Compound & Space group & Functional & Result \\
\hline
Y$_2$IrCuGa$_4$ & Amm2 & r²SCAN & bulk modulus 107 GPa \\
Ti$_3$PtAl$_2$C & Fd-3m & r²SCAN & interband ε2 (0.5 eV) 63; interband ε2 (0.75 eV) 56; interband ε2 (1 eV) 34; interband ε2 (1.25 eV) 21; interband ε2 (1.5 eV) 22; interband ε2 (2 eV) 19 \\
Sc$_4$PtIn$_3$ & P4/mmm & r²SCAN & volume 21 Å³/atom \\
Fr$_2$PdCl$_6$ & Fm-3m & r2SCAN+rVV10 & distance to the next valence band 0.00 eV \\